Simulation summary

- β-Si3N4 in P63/m, hexagonal, substitutional Mg on the Si site next to a N-site vacancy (Mg_Si–V_N), charge 0, spin 1/2, on the N site with 3 Si at a mean 1.73 Å, about Cs symmetry, nucleus: N with 3 Si at 1.69 to 1.76 Å, 1.69 Å from the atom with the most spin, mean of 2 alike: DD-PBE0 on HSE06 geometries (remark: this charge is never the stable one) a_iso(¹⁴N) 5.32 MHz, ¹⁴N anisotropic hyperfine constant b (A∥ = a + 2b) 1.57 MHz, ¹⁴N quadrupole coupling constant e²qQ/h -2.31 MHz, local spin population from Voronoi analysis 0.028 electrons
- GaN, substitutional F on the N site next to a Ga-site vacancy (F_N–V_Ga), charge +1, spin 1, about Cs symmetry, nucleus: N with 3 Ga at 1.92 to 1.93 Å, with the most spin, mean of 2 alike: PBEsol on HSE06 geometries (remark: the ground state is unsure) a_iso(¹⁴N) 11.8 MHz, ¹⁴N anisotropic hyperfine constant b (A∥ = a + 2b) 14.4 MHz, ¹⁴N quadrupole coupling constant e²qQ/h 2.48 MHz, local spin population from Voronoi analysis 0.642 electrons